DFT results

Formula & Symmetry & System & experimental value & Method & Remark & Result \\
\hline
monoclinic ordered Sn$_{0.2}$Si$_{0.8}$ & Cm, No. 8 & (010) plane strained biaxially by -0.5% & - & DFT-PBE & - & atomic volume 23 Å3/atom \\
Pd2Ni2SiGe3 & Pm & -3% biaxial strain in the (001) plane & - & DFT-PBE & - & distance from Ni to its farthest first-shell neighbor 2.936 angstrom; (001) out-of-plane strain 3.755 % \\
orthorhombic Fe-Pt-Pd compound Fe$_2$PtPd & Pmmm, No. 47 & - & - & DFT-PBEsol & - & formation energy -0.1 eV atom⁻¹ \\
ZrNiSi2 & Pmn21 & -0.75% biaxial strain in the (100) plane & - & DFT-PBE & - & N(E) within ~0.2 eV of E$_F$ 0.279 states/eV per atom; E$_{strained}$ − E$_{unstrained}$ 1.058 meV per atom; average in-plane stress (tensile positive) -1.677 GPa \\
tetragonal W-Ta compound W$_2$Ta & I4/mmm, No. 139 & - & - & DFT-PBEsol & - & volumetric mass density 18.69 g/cm³; average distance from each atom to its closest neighbor 2.744 angstrom; unit-cell edge length a 3.185 angstrom; lattice parameter c 9.610 angstrom; average nearest-neighbor distance at the 8-coordinate Ta site 2.784 angstrom \\
orthorhombic B7 In1 N8 & Cmm2, No. 35 & - & - & GFN1-xTB (tight binding) & doubtful: it relaxed to a cell whose proportions differ from the given one's by over 8% & lowest q = 0 optical phonon frequency ν$_{opt}$ (minus sign if imaginary) -345.9 1/cm \\
hexagonal VMoTe$_4$ (vanadium molybdenum telluride) & P$\bar{6}$m2, No. 187 & - & - & rev-vdW-DF2 & - & N(E) within ~0.2 eV of E$_F$ 0.301 states/eV per atom; spin polarisation in the vicinity of the Fermi level -24.98 %; maximum spin magnetic moment on a single atom 0.858 μ_B \\
rhombohedral InTe (indium telluride) & R3m, No. 160 & same cell size and shape as InSe & - & PBE+D3(BJ) & - & average distance from each atom to its closest neighbor 2.715 angstrom; average nearest-neighbor distance at the 3-coordinate Te site 2.761 angstrom \\
monoclinic ordered CuIn$_{0.5}$Al$_{0.5}$O$_2$ & C2/m, No. 12 & (010) plane strained biaxially by +1% & - & DFT-PBE & - & calculated band gap 0.8 eV \\
monoclinic Ge1 O7 Sc2 Si1 & Cm, No. 8 & pressure: 12 GPa & - & MACE-MPA-0 (machine-learned potential) & - & atomic volume 11 Å3/atom \\
trigonal ordered ZrS$_{0.5}$SeTe$_{0.5}$ & P3m1, No. 156 & uniaxial [1$\bar{1}$00] strain of -2% & - & PBE+D3(BJ) & - & average transverse strain 0.835 % \\
Ru3Co & P-6m2 & -1% biaxial strain in the (0001) plane & - & DFT-PBEsol & - & unit-cell edge length a 2.633 angstrom; lattice parameter c 8.283 angstrom; volumetric mass density 12.09 g/cm³; average distance from each atom to its closest neighbor 2.545 angstrom; distance from Co to its farthest first-shell neighbor 2.633 angstrom \\
orthorhombic Co-Pd-Ni compound CoPd$_3$Ni$_2$ & Amm2, No. 38 & +3% biaxial strain parallel to (001), zero out-of-plane strain & - & DFT-PBE & - & N(E) within ~0.2 eV of E$_F$ 1.626 states/eV per atom; spin polarisation in the vicinity of the Fermi level -81.11 %; maximum spin magnetic moment on a single atom 2.072 μ_B; E$_{strained}$ − E$_{unstrained}$ 27.17 meV per atom; average in-plane stress (tensile positive) 10.14 GPa \\
tetragonal HfTaC$_2$ (hafnium tantalum carbide) & P4/mmm, No. 123 & - & - & DFT (LDA) & - & N(E) within ~0.2 eV of E$_F$ 0.267 states/eV per atom; average v$_F$ 7.983 10⁵ m/s \\
trigonal Al3 As1 P2 & P3m1, No. 156 & uniaxial [0001] strain of -0.75% & - & PBE0 & - & calculated band gap 2.8 eV \\
rhombohedral Al4 As4 Cd1 S1 & R3m, No. 160 & - & - & PET-OMat-S (machine-learned potential) & without LO-TO splitting & highest-frequency Γ mode without LO–TO splitting 439 1/cm \\
monoclinic Ta$_5$NbC$_3$ (tantalum niobium carbide) & Cm, No. 8 & - & - & DFT-r2SCAN & - & shortest C–neighbor distance in the first coordination shell 2.184 angstrom; distance from C to its farthest first-shell neighbor 2.201 angstrom \\
orthorhombic C1 Hf1 N2 Ti2 & Immm, No. 71 & - & - & BLYP & - & N(E) within ~0.4 eV of E$_F$ 0.334 states/eV per atom \\
orthorhombic ordered Zr$_{0.5}$Ti$_{0.5}$Si$_{0.5}$Ge$_{0.5}$ & Pmm2, No. 25 & uniaxial [100] strain of -3% & - & DFT-PBEsol & - & N(E) within ~0.2 eV of E$_F$ 0.530 states/eV per atom; average v$_F$ 3.756 10⁵ m/s; E$_{strained}$ − E$_{unstrained}$ 6.790 meV per atom; longitudinal stress in uniaxial tension (+) or compression (−) -3.983 GPa \\
wurtzite AlN & P63mc & -0.75% biaxial strain in the (0001) plane & unstrained AlN (P63mc): electronic permittivity = 4.6 & DFT-PBE & - & lowest q = 0 optical phonon frequency ν$_{opt}$ (minus sign if imaginary) 234.4 1/cm; mean clamped-ion dielectric constant 4.525 \\
cubic H6 Li1 Na1 Si1 & F$\bar{4}$3m, No. 216 & uniaxial [111] strain of +1% & - & PBEsol+D3(BJ) & without LO-TO splitting & highest-frequency Γ mode without LO–TO splitting 1972 1/cm \\
matlockite-type BaFI & - & uniaxial [110] strain of -0.75% & - & DFT-PBE & - & lowest q = 0 optical phonon frequency ν$_{opt}$ (minus sign if imaginary) 55.65 1/cm; mean clamped-ion dielectric constant 3.588; isotropically averaged refractive index n(λ → ∞) 1.894 \\
In1 Sb1 Se1 Te2 & - & nanosheet, same cell size and shape as BiSbSeTe$_2$ & - & DFT-PBE & - & calculated band gap 0.7 eV \\
trigonal ordered Ga$_{0.875}$Al$_{0.125}$P & P3m1, No. 156 & - & - & PET-OMat-S (machine-learned potential) & - & atomic volume 21 Å3/atom \\
cubic HfO$_2$ & Fm$\bar{3}$m, No. 225 & - & HfO2 (phase not stated): band gap = 5.6 eV (approximate, gate dielectric) & PBE0@PBE & - & calculated band gap 6.3 eV \\
GeTiO4 & Cmmm & - & - & PET-OMat-S (machine-learned potential) & - & atomic volume 10 Å3/atom \\
Ti2AgCu & P4mm & - & - & MACE-MPA-0 (machine-learned potential) & - & single-crystal elastic constant C44 76.66 GPa; polycrystalline Poisson's ratio ν (Hill average) 0.341; polycrystalline longitudinal sound velocity 4.799 km/s; polycrystalline shear wave velocity 2.358 km/s; Θ$_D$ (elastic) 313.2 K \\
cubic Ce1 O1 Te1 & F$\bar{4}$3m, No. 216 & - & - & PBE+D3(BJ) & - & directionally averaged hole effective mass (harmonic mean) 1.241 mₑ \\
body-centered cubic Ag & - & - & - & MACE-MPA-0 (machine-learned potential) & - & single-crystal elastic constant C11 76.22 GPa; single-crystal elastic constant C12 81.26 GPa; single-crystal elastic constant C44 56.65 GPa \\
NbTaS2Se2 & P3m1 & +3% biaxial strain in the (0001) plane & - & PBE+D3(BJ) & - & unit-cell edge length a 3.463 angstrom; lattice parameter c 12.05 angstrom; volumetric mass density 6.576 g/cm³; average distance from each atom to its closest neighbor 2.527 angstrom; shortest S–neighbor distance in the first coordination shell 2.473 angstrom; distance from S to its farthest first-shell neighbor 2.481 angstrom \\
monoclinic Zr$_3$Ti$_4$N$_7$ (zirconium titanium nitride) & C2/m, No. 12 & uniaxial [001] strain of +1.6% & - & DFT-PBE & - & N(E) within ~0.4 eV of E$_F$ 0.403 states/eV per atom \\
tetragonal F2 O1 P2 Sr2 Ti2 & I4/mmm, No. 139 & - & - & LAK & doubtful: it includes the strain energy of another functional's geometry & formation energy -2.7 eV atom⁻¹ \\